According to AM05, Heusler InNi2Ti has a volume of 14 Å³/atom.

According to PBEsol, Pd10MoTa (C2/m, monoclinic) has a lowest optical phonon at the zone centre (negative if imaginary) of 80.94 cm⁻¹.

According to HSE06, ZrSc2MgO (P4/mmm, tetragonal) has a lowest optical phonon at the zone centre (negative if imaginary) of 196.1 cm⁻¹.

According to rev-vdW-DF2, rhombohedral BN (-1% uniaxial strain parallel to [11-20]) has an energy relative to the unstrained cell of 2.431 meV/atom and a uniaxial stress, positive in tension of -8.637 GPa.